Q: What does r²SCAN ΔSCF on r²SCAN+rVV10 geometries give for a surface Hf atom (bonded to 6 O, and to I of the adsorbate; 1.6 Å below the adsorbate-free surface's top heavy atom) beside intact adsorbed EtI on hydroxylated m-HfO2(-111) with terminal and bridging OH coverages of 2.3 and 2.3 nm⁻² (coverage 0.76 × 10¹⁴ cm⁻²) (remark: its lab check passed, but had no case like this; less sure for a transition metal in a compound)?
A: The Hf 4f7/2 CLS relative to the substrate component is 0.22 eV, the initial-state term of ΔE_B(Hf 4f7/2) relative to the substrate line is 0.20 eV and the final-state (screening) contribution to the Hf 4f7/2 binding energy shift from the substrate line is 0.02 eV.